Task: estimate the SCAN+rVV10 result for BAl3P2As2 [Pmm2].
Answer: calculated band gap Eg 0.95 eV

Q: What does PBEsol give for TiNbRu3Al [Amm2]?
A: The E_f is -0.63 eV atom⁻¹.

Task: estimate the rev-vdW-DF2 result for ordered Al0.5Ga0.5Sb0.75P0.25 [Cmm2].
Answer: E_f -0.19 eV atom⁻¹

Q: What does SOGGA11 give for TaRh2B4 [Immm]?
A: The density of states N(E) averaged over approximately EF ± 0.2 eV is 0.229 states/eV per atom.